Simulation summary

Formula & System & Functional & Remark & Result \\
\hline
β-Ga$_2$O$_3$ & (Zn$_\text{Ga}$ + Be$_\text{Ga}$) complex, in its lowest form at each charge & DD-r2SCAN & not checked against measurements & lowest principal value of the elastic dipole (positive if it expands the crystal) (charge 0) -2.4 eV; middle principal value of the elastic dipole (positive if it expands the crystal) (charge 0) 1.1 eV; highest principal value of the elastic dipole (positive if it expands the crystal) (charge 0) 3.0 eV \\
adsorbed MoBr$_4$ on tetragonal MoSi$_2$(112) (Si termination, Si precoverage 16.9 nm⁻²) & 1.24 nm² cell & rev-vdW-DF2 & the surface itself rearranges; the layer rearranges into a lower form than its reference; an adsorbed state may be short-lived; the layer has a lower arrangement that the search missed & shortest bond from adsorbate Mo to surface Si 2.48 Å; shortest bond from adsorbate Br to surface Si 2.45 Å; longest Mo-Br bond length within the adsorbate 2.74 Å \\
reaction of Si(NH$_2$)$_3$-N(SiH$_3$)$_2$ (cluster model of silicon nitride) with H$_2$O$_2$ in water that cleaves the Si-N bond of the cluster while leaving the O-O bond of H$_2$O$_2$ intact & 3 further explicit waters, etchant at 1 mol/L, associative path & PBE0-D3(BJ)/SMD//B3LYP-D4 & this method missed its lab check; the change with temperature is unreliable; probably overstates the barrier, as another protonated group would leave first; rough, as its top isn't a saddle; ωB97M-V's Si-N barriers are far below those from measured etch rates & log10 of the Eyring rate per bond in s⁻¹ (80 °C, 1 mol/L of etchant) 1.8 \\
non-crystalline In–Ga–Zn oxide with [In]:[Ga]:[Zn] = 3:1:1 & O atom (neighbours Ga at 1.86 Å (which has 4 O), In at 2.03 Å (4 O), Zn at 2.07 Å (4 O); 2.88 Å from the defect) at an O vacancy (charge +2; the missing O was bonded to 4 In; nearest metals In at 2.2 Å, In at 2.5 Å, In at 2.6 Å, In at 2.7 Å and In at 3.1 Å) & LAK with a full core hole on r2SCAN geometries & such values missed their lab check; a learned potential made the glass & shift of the onset of the O K-edge absorption (relative to the same atom without the defect) -1.42 eV; shift of the centroid of the O K-edge absorption (relative to the same atom without the defect) -0.26 eV \\
aminated monoclinic HfO2(001), with 3.8 bridging NH2 and 3.8 bridging OH per nm², then modified (NH2 replaced by Br: 0.9 per nm²) & recoil ejection of Br from the surface, kick along the outward normal to the Br atom, which has 1 Br-Hf bond to the surface and lies 0.19 Å below the highest atom, 1.06 nm² cell at 0 K & RPBE on r2SCAN geometries & not checked against measurements & frozen-atom removal energy (to take neutral Br far away with every atom frozen) 4.52 eV \\
water attack that cleaves the Hf–N bond of the oxidized hafnium nitride surface model HfF$_3$-NHHf(OH)$_3$ in an aqueous medium & 3 further explicit waters, in pure water, hydrolysis & ωB97M-V/C-PCM//B3LYP-D4 & this method missed its lab check; includes the metal's uptake of water; the metal may hold too few waters; forms with a further bridge, which can be much lower, were left out & Gibbs energy of the reactant complex relative to the separated reactants (25 °C) -254.0 kJ/mol; Gibbs energy of the transition state relative to the separated reactants (Hf-N breaks, 25 °C) -181.5 kJ/mol; Gibbs energy of the product complex relative to the separated reactants (25 °C) -271.9 kJ/mol \\
Si-N bond breaking in silicon nitride (modeled by the cluster Si(NH$_2$)F$_2$-N(SiH$_3$)$_2$) by an aqueous etchant of HF plus HCl & 3 further explicit waters, etchant at 1 mol/L, its parts already together, associative path & ωB97M-V/SMD//B3LYP-D4 & this method missed its lab check; a structure keeps a stray imaginary mode; probably overstates the barrier, as another protonated group would leave first; ωB97M-V's Si-N barriers are far below those from measured etch rates & gas-phase electronic part of the Gibbs energy barrier at 25 °C 78.7 kJ/mol; continuum solvation part of the Gibbs energy barrier at 25 °C -33.2 kJ/mol; zero-point part of the Gibbs energy barrier at 25 °C -7.2 kJ/mol; thermal enthalpy part of the Gibbs energy barrier at 25 °C 0.5 kJ/mol; entropic (-TΔS) part of the Gibbs energy barrier at 25 °C -4.3 kJ/mol \\
clean NiSi(010) surface (indexed in Pnma with b as the shortest axis) & C atom (bonded to 3 C) of intact adsorbed Ru(EtCp)2, coverage 0.44 per nm² & PBEsol ΔSCF on r2SCAN+rVV10 geometries & not checked against measurements; the thin slab distorts; the surface is metastable, as it has a lower form; partly dissociated, with a bond stretched by over 18% & core-level C 1s binding-energy shift (relative to C bonded to 3 C and Ru in gaseous Ru(EtCp)2, after adding the adsorbate-free surface's work function) -1.24 eV \\
paraguanajuatite (Bi$_2$Se$_3$) & Au$_\text{i}$ defect & r2SCAN+rVV10 & - & distance from the Au atom to its nearest neighbour, Se (charge +1) 2.46 Å \\
Ni adatom on freestanding monolayer 1T-PtS$_2$ & - & r2SCAN+rVV10 + spin-orbit coupling & at one charge the adatom has sunk in, nearly as a split interstitial; the same atoms are lower as another defect; such values missed their lab check & transition level above valence band (0/-1) 1.85 eV; transition level below conduction band (0/-1) 0.17 eV; transition level relative to the vacuum level (0/-1) -4.75 eV \\
OH⁻-mediated Si–Ge bond scission in the SiGe model cluster SiH$_2$(GeH$_3$)-GeH$_3$ in water & 2 further explicit waters, etchant at 1 mol/L, associative path & PBE0-D3(BJ)/SMD//B3LYP-D4 & this method missed its lab check; ωB97M-V's barriers for Ge and SiGe are far above those from measured etch rates & Gibbs energy barrier at 25 °C (largest rise from the reactants or any minimum reached first) 45.6 kJ/mol; log10 of the Eyring rate per bond in s⁻¹ (25 °C, 1 mol/L of etchant) 4.8 \\
Al$_2$O$_3$ (monolayer, structure type α-In$_2$Se$_3$) & in a form that is polar, but stacked as AbBaC, on the polar form's lattice & r2SCAN meta-GGA & not checked against measurements & energy relative to the polar form 6.60 meV per 5-atom cell \\
free-standing α-Al$_2$O$_3$ in the corundum structure (R$\bar{3}$c, (10$\bar{1}$0) slab, thickness = 8 cation layers) & indexed on a 4.8 × 4.8 × 13.0 Å cell, 2×1 cell, bare, doped with 1 Y for Al per 123 Å² cell, dopants in the second cation layer & r2SCAN+rVV10 & not checked against measurements & mean change on doping in the bond vectors of cation layer 7 (counted from the face near the dopants) 0.01 Å; mean change on doping in the bond vectors of cation layer 8 (counted from the face near the dopants) 0.01 Å \\
reaction 3 HfCl4(g) + 9/2 (CH3)2NNH2(g) → Hf3N4(s) + 9/2 CH3NCH2(g) + 12 HCl(g) + 1/2 NH3(g) & - & r2SCAN+rVV10//rev-vdW-DF2 & this method missed its lab check, putting depositions too far uphill & electronic reaction energy 7.21 eV; reaction free energy with each gas at 1 bar (200 °C) -0.41 eV; reaction free energy with each gas at 1 bar (300 °C) -1.66 eV; reaction free energy with each gas at 1 bar (400 °C) -2.92 eV \\
polar orthorhombic (Pca21) HfO2 with Al on 3.12% of the cation sites and P on 3.12% of the cation sites & stress-free, one quasi-random Hf30AlPO64 cell, uniform polarization reversal with the polar and spacer layers swapping roles & HSE06 on r2SCAN+rVV10 geometries & not checked against measurements; a more distorted form of the stress-free polar phase is lower; may be too low, as this method's own top may lie elsewhere; another path to the same state is lower & switching barrier 14.0 meV per formula unit \\
HF attack on a Ge(OH)-OGeOH cluster representing GeO with Ge–O bond rupture in aqueous medium & 3 further explicit waters, etchant at 1 mol/L, a second alternative to the lowest path found, associative path & ωB97M-V/SMD//B3LYP-D4 & this method missed its lab check; rough, as a constrained structure stands in for a saddle & Gibbs energy barrier at 25 °C (largest rise from the reactants or any minimum reached first) 29.0 kJ/mol \\